formula & symmetry & theory & remark & result \\
\hline
Al2S2IBr & Cm, no. 8 & rev-vdW-DF2 & - & modulus of rigidity (Hill average) 8.31 GPa; VRH Young's modulus 21.09 GPa; Poisson's ratio (Voigt–Reuss–Hill average) 0.269 \\
Zr3NbN2 & Amm2, no. 38 & PET-MAD-S 1.6 (machine-learned potential) & - & modulus of rigidity (Hill average) 101.2 GPa; VRH Young's modulus 255.2 GPa; Poisson's ratio (Voigt–Reuss–Hill average) 0.260; polycrystalline P-wave velocity 6.643 km s⁻¹; S-wave velocity of the polycrystalline material 3.781 km s⁻¹; Debye temperature from elastic constants 502.7 K \\
AgCuTl2S4 & I-4, no. 82 & DFT (PBEsol) & - & modulus of rigidity (Hill average) 18.34 GPa; VRH Young's modulus 50.09 GPa; elastic stiffness constant C11 74.54 GPa; elastic stiffness constant C12 55.31 GPa; elastic stiffness constant C13 55.44 GPa; elastic stiffness constant C33 77.83 GPa \\
Ta2Nb & I4/mmm, no. 139 & PET-MAD-S 1.6 (machine-learned potential) & - & modulus of rigidity (Hill average) 27.84 GPa; VRH Young's modulus 77.74 GPa; elastic stiffness constant C11 152.6 GPa; elastic stiffness constant C12 111.0 GPa; elastic stiffness constant C13 112.0 GPa; elastic stiffness constant C33 149.2 GPa \\
GaSiP & R3m, no. 160 & PET-OMAD-S (machine-learned potential) & - & modulus of rigidity (Hill average) 46.66 GPa; VRH Young's modulus 117.1 GPa; elastic stiffness constant C11 144.9 GPa; elastic stiffness constant C12 51.63 GPa; elastic stiffness constant C13 39.63 GPa; elastic stiffness constant C33 166.4 GPa \\
InGa5P4As2 & P3m1, no. 156 & PET-OMat-S (machine-learned potential) & - & modulus of rigidity (Hill average) 39.33 GPa; VRH Young's modulus 98.17 GPa; elastic stiffness constant C11 121.0 GPa; elastic stiffness constant C12 37.04 GPa; elastic stiffness constant C13 32.39 GPa; elastic stiffness constant C33 139.2 GPa \\
Sn3S4Se2 & Cm, no. 8 & PET-OMAD-S+D3(BJ) (machine-learned potential) & - & modulus of rigidity (Hill average) 23.71 GPa; VRH Young's modulus 60.08 GPa; Poisson's ratio (Voigt–Reuss–Hill average) 0.267 \\
MgZn5Se6 & P3m1, no. 156 & PET-OMAD-S (machine-learned potential) & - & modulus of rigidity (Hill average) 24.71 GPa; VRH Young's modulus 65.06 GPa; elastic stiffness constant C11 95.10 GPa; elastic stiffness constant C12 45.83 GPa; elastic stiffness constant C13 34.90 GPa; elastic stiffness constant C33 110.6 GPa \\
TaCu5Al4 & P4/mmm, no. 123 & PET-OMat-S (machine-learned potential) & - & modulus of rigidity (Hill average) 41.99 GPa; VRH Young's modulus 114.0 GPa; elastic stiffness constant C11 158.1 GPa; elastic stiffness constant C12 119.9 GPa; elastic stiffness constant C13 124.9 GPa; elastic stiffness constant C33 148.5 GPa \\
magnesium silicon arsenide (MgSiAs2) & Cm, no. 8 & DFT (PBEsol) & - & modulus of rigidity (Hill average) 24.62 GPa; VRH Young's modulus 65.00 GPa; Poisson's ratio (Voigt–Reuss–Hill average) 0.320; polycrystalline P-wave velocity 5.096 km s⁻¹; S-wave velocity of the polycrystalline material 2.621 km s⁻¹; Debye temperature from elastic constants 305.4 K \\
Sc3Si5 & P-62m, no. 189 & MACE-MPA-0 (machine-learned potential) & - & modulus of rigidity (Hill average) 64.61 GPa; VRH Young's modulus 157.0 GPa; elastic stiffness constant C11 164.8 GPa; elastic stiffness constant C12 60.09 GPa; elastic stiffness constant C13 50.46 GPa; elastic stiffness constant C33 176.0 GPa \\
Pb6SeSTe4 & C2/m, no. 12 & PET-MAD-S 1.6 (machine-learned potential) & - & modulus of rigidity (Hill average) 22.27 GPa; VRH Young's modulus 56.90 GPa; Γ-point frequency of the computational cell's topmost phonon branch 163.8 cm-1; energy relative to the composition-weighted average of Pb3SeTe2 and Pb3STe2 in their P-3m1 forms 0.855 meV/atom; Poisson's ratio (Voigt–Reuss–Hill average) 0.277; polycrystalline P-wave velocity 3.027 km s⁻¹ \\
Sn2GeSiO8 & Cmmm, no. 65 & PET-MAD-S 1.6+D3(BJ) (machine-learned potential) & - & modulus of rigidity (Hill average) 128.9 GPa; VRH Young's modulus 328.4 GPa; Poisson's ratio (Voigt–Reuss–Hill average) 0.274; polycrystalline P-wave velocity 8.091 km s⁻¹; S-wave velocity of the polycrystalline material 4.514 km s⁻¹; Debye temperature from elastic constants 690.0 K \\
Sc2PtPd & P4/mmm, no. 123 & PET-OMat-S (machine-learned potential) & - & modulus of rigidity (Hill average) 39.71 GPa; VRH Young's modulus 107.5 GPa; elastic stiffness constant C11 161.4 GPa; elastic stiffness constant C12 103.9 GPa; elastic stiffness constant C13 102.8 GPa; elastic stiffness constant C33 156.7 GPa \\
V2TaWGe8 & P-1, no. 2 & PET-MAD-S 1.6 (machine-learned potential) & - & modulus of rigidity (Hill average) 125.3 GPa; VRH Young's modulus 293.1 GPa; Γ-point frequency of the computational cell's topmost phonon branch 290.3 cm-1; energy relative to the composition-weighted average of VTaGe4 and VWGe4 in their C2/m forms 0.170 meV/atom; Poisson's ratio (Voigt–Reuss–Hill average) 0.170; polycrystalline P-wave velocity 5.702 km s⁻¹ \\
Cu2CdSiS2Se2 & Fmm2, no. 42 & PBEsol+D3 & - & modulus of rigidity (Hill average) 24.09 GPa; VRH Young's modulus 65.89 GPa; Poisson's ratio (Voigt–Reuss–Hill average) 0.368; polycrystalline P-wave velocity 4.772 km s⁻¹; S-wave velocity of the polycrystalline material 2.182 km s⁻¹ \\
In3GaTe2Se2 & R3m, no. 160 & PET-MAD-S 1.6+D3(BJ) (machine-learned potential) & - & modulus of rigidity (Hill average) 15.45 GPa; VRH Young's modulus 39.07 GPa; elastic stiffness constant C11 65.40 GPa; elastic stiffness constant C12 21.03 GPa; elastic stiffness constant C13 12.94 GPa; elastic stiffness constant C33 36.96 GPa \\
RuZr & R-3m, no. 166 & PET-OMAD-S (machine-learned potential) & - & modulus of rigidity (Hill average) 77.20 GPa; VRH Young's modulus 203.2 GPa; elastic stiffness constant C11 331.9 GPa; elastic stiffness constant C12 109.8 GPa; elastic stiffness constant C44 60.30 GPa; Γ-point frequency of the computational cell's topmost phonon branch 212.2 cm-1 \\
Sc2ZrZnN & P4/mmm, no. 123 & PET-OMat-S (machine-learned potential) & - & modulus of rigidity (Hill average) 84.98 GPa; VRH Young's modulus 204.7 GPa; elastic stiffness constant C11 229.4 GPa; elastic stiffness constant C12 53.77 GPa; elastic stiffness constant C13 47.07 GPa; elastic stiffness constant C33 286.8 GPa \\
TiPtZn & P4/nmm, no. 129 & PET-MAD-S 1.6 (machine-learned potential) & - & modulus of rigidity (Hill average) 35.89 GPa; VRH Young's modulus 98.34 GPa; elastic stiffness constant C11 150.8 GPa; elastic stiffness constant C12 137.9 GPa; elastic stiffness constant C13 84.48 GPa; elastic stiffness constant C33 219.1 GPa \\
Sr2AuZn & Amm2, no. 38 & PET-MAD-S 1.6 (machine-learned potential) & - & modulus of rigidity (Hill average) 16.42 GPa; VRH Young's modulus 42.35 GPa; Poisson's ratio (Voigt–Reuss–Hill average) 0.290; polycrystalline P-wave velocity 3.032 km s⁻¹; S-wave velocity of the polycrystalline material 1.649 km s⁻¹; Debye temperature from elastic constants 176.1 K \\
VAu & P4/nmm, no. 129 & DFT-LDA & doubtful & modulus of rigidity (Hill average) 35.67 GPa; VRH Young's modulus 101.2 GPa; elastic stiffness constant C11 228.2 GPa; elastic stiffness constant C12 211.6 GPa; elastic stiffness constant C13 184.9 GPa; elastic stiffness constant C33 240.3 GPa \\
Hf3SeS4Te & P1 & PET-OMat-S+D3(BJ) (machine-learned potential) & - & modulus of rigidity (Hill average) 25.24 GPa; VRH Young's modulus 60.25 GPa; Γ-point frequency of the computational cell's topmost phonon branch 311.4 cm-1; energy relative to the composition-weighted average of Hf3Se5Te and Hf3S5Te in their R3 forms 0.744 meV/atom; Poisson's ratio (Voigt–Reuss–Hill average) 0.194 \\
Hg5SeTe4 & I-4m2, no. 119 & Stillinger-Weber (force field) & - & modulus of rigidity (Hill average) 15.04 GPa; VRH Young's modulus 40.51 GPa; elastic stiffness constant C11 65.96 GPa; elastic stiffness constant C12 29.48 GPa; elastic stiffness constant C13 36.50 GPa; elastic stiffness constant C33 58.80 GPa \\